Fe5Rh in P4/mmm was studied in DFT-r2SCAN, where its 3d orbital population per Fe atom (occupied states) equals 6.7, its Fe 3d-band center vs. E_F (occupied states) equals -2.59 eV, its 4d orbital population per Rh atom (occupied states) equals 8.4 and its Rh 4d-band center vs. E_F (occupied states) equals -2.97 eV.
Within DFT-r2SCAN, Mg3Pt4In in I4/mmm is found to have a 5d orbital population per Pt atom (occupied states) of 9.3, a Pt 5d-band center vs. E_F (occupied states) of -3.47 eV, a 5s orbital population per In atom (occupied states) of 1.3, an In 5s-band center vs. E_F (occupied states) of -6.77 eV, a 5p orbital population per In atom (occupied states) of 2.6 and an In 5p-band center vs. E_F (occupied states) of -4.22 eV.
Within DFT-r2SCAN, La2Pd3Sn5 in Ibam is found to have a 5s orbital population per Sn atom (occupied states) of 1.4, a Sn 5s-band center vs. E_F (occupied states) of -7.79 eV, a 5p orbital population per Sn atom (occupied states) of 2.6 and a Sn 5p-band center vs. E_F (occupied states) of -3.16 eV.
NiMo3S4 in P-1 was studied in DFT-r2SCAN, where its 3d orbital population per Ni atom (occupied states) equals 8.7, its Ni 3d-band center vs. E_F (occupied states) equals -1.95 eV, its 4d orbital population per Mo atom (occupied states) equals 5.2, its Mo 4d-band center vs. E_F (occupied states) equals -2.83 eV, its 3p orbital population per S atom (occupied states) equals 4.5 and its S 3p-band center vs. E_F (occupied states) equals -4.43 eV.
Within DFT-r2SCAN, Ti4InPN2 in P-6m2 is found to have a 3d orbital population per Ti atom (occupied states) of 2.7, a Ti 3d-band center vs. E_F (occupied states) of -2.83 eV, a 5s orbital population per In atom (occupied states) of 1.1, an In 5s-band center vs. E_F (occupied states) of -5.97 eV, a 5p orbital population per In atom (occupied states) of 2.3 and an In 5p-band center vs. E_F (occupied states) of -3.26 eV.
Within DFT-r2SCAN, SmCo2P2 in I4/mmm is found to have a 5d orbital population per Sm atom (occupied states) of 2.4, a 3d orbital population per Co atom (occupied states) of 8.0, a Co 3d-band center vs. E_F (occupied states) of -2.24 eV, a 3p orbital population per P atom (occupied states) of 3.6 and a P 3p-band center vs. E_F (occupied states) of -4.97 eV.
C2HCuN4O2 in P212121 was studied in r2SCAN+rVV10, where its 2p orbital population per N atom (occupied states) equals 3.0, its VBM-referenced center of mass of the occupied N 2p partial DOS equals -6.53 eV, its 1s orbital population per H atom (occupied states) equals 0.6 and its VBM-referenced center of mass of the occupied H 1s partial DOS equals -7.62 eV.
Co21Sn2B6 in Fm-3m was studied in DFT-r2SCAN, where its 2p orbital population per B atom (occupied states) equals 2.9 and its B 2p-band center vs. E_F (occupied states) equals -4.59 eV.
Within DFT-r2SCAN, TlSmW2O8 in C2/c is found to have a 6s orbital population per Tl atom (occupied states) of 1.9, a VBM-referenced center of mass of the occupied Tl 6s partial DOS of -1.99 eV, a 6p orbital population per Tl atom (occupied states) of 0.4, a VBM-referenced center of mass of the occupied Tl 6p partial DOS of -2.88 eV, a 5d orbital population per Sm atom (occupied states) of 1.1 and a VBM-referenced center of mass of the occupied Sm 5d partial DOS of -2.94 eV.
Within DFT-r2SCAN, La2VN2 in C2/m is found to have a 2p orbital population per N atom (occupied states) of 3.9 and a N 2p-band center vs. E_F (occupied states) of -4.02 eV.
Within r2SCAN+rVV10, La2OSe2 in Cmc21 is found to have a 4p orbital population per Se atom (occupied states) of 4.6 and a VBM-referenced center of mass of the occupied Se 4p partial DOS of -1.37 eV.
Within r2SCAN+rVV10, CsSmZnTe3 in Cmcm is found to have a 5p orbital population per Cs atom (occupied states) of 6.0, a VBM-referenced center of mass of the occupied Cs 5p partial DOS of -8.49 eV, a 5d orbital population per Sm atom (occupied states) of 2.0, a 3d orbital population per Zn atom (occupied states) of 10, a VBM-referenced center of mass of the occupied Zn 3d partial DOS of -6.91 eV and a 5s orbital population per Te atom (occupied states) of 1.8.